Simulation summary

[r2SCAN meta-GGA] InGaZnO4 in a low-density amorphous state at 5.53 g/cm³, O atom (bonded to 2 In and 1 Zn; 3.57 Å from the defect) at interstitial H (charge -1; as a hydroxyl; nearest metals Ga at 2.4 Å, In at 2.6 Å, In at 2.7 Å, Ga at 2.7 Å and Ga at 2.9 Å) (remark: such values missed their lab check; a learned potential made the glass; metals trap two of the electrons, and in HSE06 such forms are almost never as stable as charge +1): quadrupole coupling C_Q of ¹⁷O = 2.91 MHz, field-gradient asymmetry η = 0.64